Computed values

According to WC, a neutral Zn-site vacancy (V_Zn) in Ti₂RuZn [P4/mmm, tetragonal] (32-atom supercell, referenced to the pure elements) (remark: doubtful: it includes the strain energy of another functional's geometry) has a defect formation energy of 2.1 eV. At the DFT-LDA level, ScTiIr [Pnma, orthorhombic] shows an electronic density of states near the Fermi level (within about 0.4 eV) of 0.962 states/eV per atom.